First-principles data

bare Ru(0001), tetrakis(dimethylamido)hafnium adsorbed on a full inhibitor layer of 1,3-dimethylimidazol-2-ylidene (bound by IMe → C5H7N2* + ½ H2; 3.8 per nm²), less one molecule per cell,, 1.57 nm² cell by r2SCAN+rVV10 => shortest H(molecule)–H(inhibitor) distance 2.08 Å, z-position of the precursor Hf relative to the top heavy atom of the undisturbed layer 2.0 Å, net Bader charge of the adsorbed molecule -0.04 e
SiOCH model surface of methylated a-SiO2 (2.8 Si-CH3/nm², 1.4 OH/nm²), reaction [C4H12NSi]* + Ru(dmbd)(CO)3 → [C4H12NSi]Ru(dmbd)(CO)2* + CO (Ru(dmbd)(CO)3 = tricarbonyl(2,3-dimethylbutadiene)ruthenium) at a full inhibitor layer of bis(dimethylamino)dimethylsilane (bound by SiMe2(NMe2)2 + H* → SiC4H12N* + C2H7N; 0.7 per nm²), lateral cell area: 1.45 nm² by optB88-vdW//r2SCAN+rVV10 (remark: not checked against measurements; one patch of a glass that a learned potential made; the slab may have a lower form) => reaction energy to the adsorbed products, relative to the separated reactants 0.43 eV, reaction energy including product desorption, relative to the separated reactants 0.74 eV
dissociative electron ionisation of an isolated MoOBr4 molecule giving neutral MoBr4, O⁺ and 2 outgoing electrons by ωB97M-V//ωB97X-D3(BJ) (remark: not checked against measurements) => Eth (thermochemical, 0 K) 18.02 eV
aqueous reaction of the HF2⁻ ion with Ti(OH)3–OSi(OH)3 (a molecular model of titanium silicate) to cleave the Ti–O linkage, microsolvated by 3 extra waters, 1 mol/L etchant, metal binds the entering ligand first by LC-ωPBE-D3(BJ)/SMD//B3LYP-D4 (remark: this method missed its lab check; includes the metal's uptake of water; the metal may hold too few waters; forms with a further bridge, which can be much lower, were left out) => Gibbs free energy of the third intermediate (bond intact, new non-water ligand on the metal) relative to the separated reactants at 25 °C -29.4 kJ mol⁻¹, G(TS4) − G(separated reactants) for Ti-O cleavage at 25 °C -22.3 kJ mol⁻¹, Gibbs energy ΔG of the post-reactive complex relative to the reactants at infinite separation (25 °C) -35.5 kJ mol⁻¹
B-doped Ge (Fd-3m, 6.8×10²⁰ cm⁻³, 1.56 at.% substitutional B), periodic charge-neutral doping, pristine r2SCAN lattice constants, SOC not included, using the L-valley conduction band edge by TASK on r2SCAN geometries (remark: the same calculation in HSE06 missed its lab check) => blue shift of the absorption edge of the undoped host at the same hole concentration in jellium 0.678 eV, optical mass of the pristine host at the same hole density with compensating jellium 0.268 m0, unscreened Drude plasma frequency of the pure host with equivalent jellium-compensated hole doping 1.87 eV
uncoated Cu2O(111) substrate, ordered monolayer of the thiol C11H25NS (R-SH → RS* + H*, R = 11-aminoundecyl, H* on a surface anion), surface density 4.84 molecules per nm², 3 in each cell by optB88-vdW on rev-vdW-DF2 geometries (remark: not checked against measurements; a non-stoichiometric surface may be more stable; the molecules pull a cation off the surface, and may etch it) => reaction energy per molecule relative to the uncoated surface and gas-phase molecules (negative = favorable) -3.08 eV
reaction SiH2N(C(CH3)(NCH(CH3)2))(CH(CH3)2)* → SiHN(C(CH3)(NCH(CH3)2))(CH(CH3)2)* + H* on Ni/Si-terminated NiSi(010) (axes b < a < c) by harmonic transition-state theory on rev-vdW-DF2 (remark: this method missed its lab check on barriers) => log₁₀ of the forward rate constant kf (s⁻¹) at 200 °C 9.3, log₁₀ of the forward rate constant kf (s⁻¹) at 300 °C 10.0, log₁₀ of the forward rate constant kf (s⁻¹) at 400 °C 10.5, log10(k_rev/s⁻¹) at 300 °C, per site at unit coverages 9.3
amorphous Si3N4 surface with 4.3 NH2 nm⁻² and 4.3 NH nm⁻², reaction N-H* + Hf(MeCp)2Me(OMe) → N-Hf(MeCp)2Me* + MeOH (Hf(MeCp)2Me(OMe) = methoxo(methyl)bis(methylcyclopentadienyl)hafnium) at a full inhibitor layer of acetylacetone (enol) (bound by Hacac + NH2* → C5H7O2* + NH3; 3.4 per nm²), 10 Pa gas pressure, 1.16 nm² cell by transition-state theory on rev-vdW-DF2//r2SCAN+rVV10 (remark: not checked against measurements; from a constrained structure, not a true saddle; its edge-sharing tetrahedra may be unusually reactive; one patch of a glass that a learned potential made; the final products' energy is unknown; the slab has a lower form; with estimated vibrations) => log10(r_net / s⁻¹) per site at 150 °C, competing reactions neglected -99.6, log10(r_net / s⁻¹) per site at 250 °C, competing reactions neglected -81.6, log10(r_net / s⁻¹) per site at 350 °C, competing reactions neglected -69.3